## orthorhombic HfCoGa2 (Cmcm)
GAM results
computed band gap: 0.00 eV

## trigonal Sn4Zn4Se7Te (P3m1)
GGA-PBEsol results
density of states within about 0.4 eV of the Fermi level: 0.223 states/eV per atom

## Cs2AgRhCl6 (Fm-3m)
OFR2 results
hole mass (harmonic mean over directions): 2.990 m_e

## trigonal NbPt4Se8Te2 (P3m1), ε_biax = +2.4% in the (0001) plane
DFT-LDA results
density of states within about 0.4 eV of the Fermi level: 0.392 states/eV per atom

## trigonal SrCuO6I (P312)
GGA-PBEsol results
volume: 13.6 Å³ per atom

## Pb2Hf2ZrO8 (C2/m), at 20 GPa
r2SCAN meta-GGA results
onset of strong absorption (10 per μm): 4.124 eV
reflectance at 589 nm: 15.60 %
refractive index at 589 nm: 2.306
extinction coefficient at 589 nm: 0.000
refractive index at 193 nm: 2.727
extinction coefficient at 193 nm: 1.056

## triclinic HfPtS4 (P1), at a pressure of 1.5 GPa
r²SCAN+D3(BJ) results
computed band gap: 1.02 eV

## cubic UNiCu4 (F-43m)
r2SCAN meta-GGA results
shear modulus (Hill average): 66.94 GPa
Young's modulus (Hill average): 176.8 GPa
elastic constant C11: 250.4 GPa
elastic constant C12: 121.2 GPa
elastic constant C44: 68.54 GPa

## tetragonal Pb3MgS4 (P4/mmm), ε_biax = +2% in the (001) plane
HLE16 results
computed band gap: 1.51 eV

## orthorhombic Ba2MgBi2 (Cmc21), [010] axis strained uniaxially by -0.8%
HSE06 hybrid DFT results
computed band gap: 0.94 eV

## rhombohedral Sr3CoZnO6 (R-3c), magnetic moments reversed on every other (0001) plane
HSE06 hybrid DFT results
largest spin moment on one atom: 1.057 μB

## rhombohedral Co2NiCu2 (R-3m)
EAM (force field) results
elastic constant C44: 53.04 GPa
Poisson's ratio (Hill average): 0.312
longitudinal speed of sound in a polycrystal: 5.124 km/s
transverse speed of sound in a polycrystal: 2.676 km/s
elastic Debye temperature: 396.4 K

## trigonal SiSe2 (P-3m1)
HSE06+D3(BJ) results
remark: doubtful: it includes the strain energy of another functional's geometry
energy relative to the C2221 structure: -84.98 meV/atom

## tetragonal RuTi4Al5 (P4/mmm)
DFT-LDA results
density of states within about 0.2 eV of the Fermi level: 0.851 states/eV per atom

## tetragonal Ba2Sc2O5 (P4/mmm), at a pressure of 9 GPa
HSE06 hybrid DFT results
lattice constant a: 4.069 Å
lattice constant c: 7.954 Å
density: 5.607 g/cm³
mean distance to the nearest neighbour: 2.176 Å
shortest distance from O to its first shell of neighbours: 1.934 Å
longest distance from O to its first shell of neighbours: 2.057 Å

## orthorhombic Co6CdHg2Si3 (Cmmm)
r2SCAN meta-GGA results
computed band gap: 0.00 eV

## rhombohedral SrAg3 (R-3m)
r²SCAN+SOC results
density of states within about 0.2 eV of the Fermi level: 0.338 states/eV per atom
mean Fermi velocity: 8.697 10⁵ m/s

## hexagonal FeGe (P6/mmm), +0.8% uniaxial strain along [11-20]
r2SCAN meta-GGA results
remark: doubtful
energy relative to the unstrained cell: 0.600 meV/atom
uniaxial stress, positive in tension: 1.649 GPa

## triclinic C13H12N2O2 (P-1), ε_biax = +1.6% in the (001) plane
r²SCAN+D3(BJ) results
computed smallest direct gap: 2.618 eV

## trigonal Cs2LiCoF6 (P-3m1)
MS-B86bl results
net magnetic moment: 0.40 μB per atom

## La2Au6Tl (P-3m1), on the lattice of La2Au6Al
HSE06 hybrid DFT results
computed band gap: 0.00 eV

## orthorhombic FePd2PtNi4 (Pmmm)
BLYP results
net magnetic moment: 0.81 μB per atom

## orthorhombic Pd5Al (Pmmn)
EAM (force field) results
remark: without LO-TO splitting
highest zone-center phonon frequency: 280 cm⁻¹

## FeI3 (C2/m)
rVV10 results
remark: doubtful
volume: 32.1 Å³ per atom

## orthorhombic Ta3Nb2Pt (Cmmm)
GGA-PBEsol results
density of states within about 0.2 eV of the Fermi level: 0.756 states/eV per atom

## orthorhombic Ba3Zn2O5 (Immm)
r2SCAN meta-GGA results
remark: doubtful
mean electron effective mass: 0.41 electron masses

## tetragonal Al7N2P5 (I-4m2), lattice fixed to that of Ga7N2P5
r2SCAN meta-GGA results
remark: doubtful
hole mass (harmonic mean over directions): 0.400 m_e

## monoclinic C6H4Br2O2S (Pc)
rVV10 results
remark: doubtful
hole mass (harmonic mean over directions): 3.621 m_e

## tetragonal Hf2Co3NiSi4 (P-4m2)
PBEsol+DMFT results
largest lasting moment of a d shell in the paramagnet: 0.333 μB
largest instantaneous moment of a d shell: 1.371 μB
mass enhancement of the quasiparticles: 1.348

## tetragonal V6MoFe (P4/mmm), +2.4% (001) biaxial strain, out-of-plane dimension fixed
r2SCAN meta-GGA results
density of states within about 0.2 eV of the Fermi level: 1.076 states/eV per atom
mean in-plane stress, positive in tension: 10.75 GPa

## orthorhombic Al4ZrTiO10 (Amm2)
GGA-PBEsol results
formation energy: -3.10 eV per atom

## hexagonal Zr3Pd2NiAl3 (P-62m), [11-20] axis strained uniaxially by +1%
HSE06 hybrid DFT results
computed band gap: 0.00 eV